DFT results

When monoclinic Be3MgCd2Se6 (C2, #5) is calculated with TM, the electron effective mass m* is 0.20 mₑ.
We ran hybrid DFT (HSE06) on orthorhombic InGa4P5 (Imm2, #44) (remark: doubtful) and found that its electron effective mass m* is 0.34 mₑ.
When cubic TaRuAs (F-43m, #216) is calculated with DFT (LDA), the electron effective mass m* is 0.22 mₑ.
When rhombohedral CsNO3 (R32, #155) is calculated with DFT (r2SCAN), the C11 is 22.54 GPa, the C12 is 12.46 GPa, the C13 is 13.17 GPa, the C33 is 14.74 GPa and the C44 is 2.19 GPa.
We ran r²SCAN+D3(BJ)-ATM on monoclinic Mg6SSe2Te3 (Pm, #6) (-1.2% isotropic strain within the (100) plane) and found that its mean high-frequency relative permittivity is 4.636 and its n_∞ (orientational average) is 2.153.
We ran hybrid DFT (HSE06) on rhombohedral CdZn4Se4Te (R3m, #160) (under an applied pressure of 1.5 GPa) and found that its theoretical min. direct gap is 0.703 eV.
We ran r²SCAN+D4 on monoclinic HgMgZnS3 (Cm, #8) and found that its cell volume per atom is 22.4 Å³/atom.
We ran vdW-DF3-opt2 on IrCu2 (C2/m) and found that its cell volume per atom is 12.6 Å³/atom.
When tetragonal AlTlSb2 (I-42d, #122) is calculated with hybrid DFT (HSE06), the lowest zone-center optical phonon frequency (negative if imaginary) is 35.90 cm^-1.
We ran hybrid DFT (HSE06) on trigonal ScAgS2 (P3m1, #156) and found that its unit-cell edge length a is 3.785 angstrom, its lattice constant c is 6.774 angstrom, its theoretical density is 4.285 g/cc and its nearest-neighbor distance averaged over all atoms is 2.518 angstrom.
When cuprite Cu2O ([110]–[001] shear strain: +3%) is calculated with DFT (r2SCAN), the strain-induced change in total energy is 0.238 meV per atom and the shear stress is 0.201 GPa.
We ran PBEsol+DMFT on orthorhombic Co3NiCu2In2 (Fmmm, #69) and found that its theoretical band gap E_g is 0.00 eV.
When rhombohedral CaHgSe2 (R-3m, #166) is calculated with DFT-PBEsol (remark: doubtful), the static ε_r is 30.0.
When Ba4MgTe5 (R-3m) is calculated with DSH, the theoretical min. direct gap is 3.033 eV.
We ran HSE12s on Li2MgGa (Fm-3m) and found that its theoretical band gap E_g is 0.00 eV.
When rhombohedral BaPdBi2O6 (R3, #146) is calculated with DFT-PBEsol, the C33 is 90.21 GPa, the C44 is 29.53 GPa, the Poisson's ratio (Voigt–Reuss–Hill average) is 0.308, the longitudinal wave speed c_L in a polycrystal is 3.890 km s⁻¹, the polycrystalline transverse sound velocity is 2.050 km s⁻¹ and the elastic Debye temperature θ_D is 270.4 K.
When orthorhombic MgPd2Ga (Cmcm, #63) is calculated with AM05, the near-Fermi-level density of states (DOS, window half-width ≈ 0.2 eV) is 0.385 states/eV per atom.
When NaLiBe2Sb2 (P-3m1) is calculated with DFT-PBEsol, the lowest zone-center optical phonon frequency (negative if imaginary) is 50.42 cm^-1.
When monoclinic CdPb5Se6 (C2/m, #12) is calculated with DFT (LDA) (remark: doubtful: it includes the strain energy of another functional's geometry), the formation energy from the elements is -0.55 eV per atom.
When KGaSnS4 (I-4) (+1.5% biaxial strain in the (001) plane, other dimensions held) is calculated with CAM-B3LYP, the theoretical min. direct gap is 6.096 eV. In the lab, unstrained KGaSnS4 (cubic, Pa-3) shows a band gap of 2.1 eV.
We ran SevenNet-l3i5 (machine-learned potential) on tetragonal Au6Pd (P4/mmm, #123) and found that its lowest zone-center optical phonon frequency (negative if imaginary) is 48.13 cm^-1.
When Cs3F2Br (P-3m1) is calculated with DFT-PBEsol, the static ε_r is 9.0.
When MgYCu4 (F-43m) is calculated with DFT (r2SCAN), the near-Fermi-level density of states (DOS, window half-width ≈ 0.2 eV) is 0.416 states/eV per atom, the Drude ħω_p (rms average over x, y and z) is 4.669 eV and the product of resistivity and electron mean free path, averaged over directions is 13.28 10⁻¹⁶ Ω m².
When rhombohedral Pb6CdSTe6 (R3m, #160) (+1.5% isotropic strain within the (0001) plane) is calculated with DFT (r2SCAN), the strain-induced change in total energy is 2.955 meV per atom and the average of the two in-plane principal stresses (tension taken as positive) is 0.956 GPa.